Computed values

At the a learned potential, quasi-harmonic to first order, on a structure that the potential relaxed and DFT didn't level, Sc$_2$BC$_2$ in I4/mmm shows an axial thermal expansivity (1/c)(dc/dT) at 300 K from an ML potential of 3.6 ppm/K. According to a learned potential, quasi-harmonic to first order, on a structure that the potential relaxed and DFT didn't, W$_7$Mo$_{24}$Pt in Fm$\bar{3}$m has an axial thermal expansivity (1/c)(dc/dT) at 300 K from an ML potential of 5.0 ppm/K.